InGaZnO4 (amorphous), O atom (bonded to 3 In and 1 Ga; to 2 In and 1 Ga without the defect; 2.78 Å from the defect) at interstitial H (charge -1; as H on metal; nearest metals Zn at 1.8 Å, In at 2.0 Å, Ga at 2.8 Å, Ga at 3.1 Å and In at 3.2 Å) | LAK on r2SCAN geometries (remark: such values missed their lab check; a learned potential made the glass; usually not the lowest form at this charge) | quadrupole coupling C_Q of ¹⁷O -3.73 MHz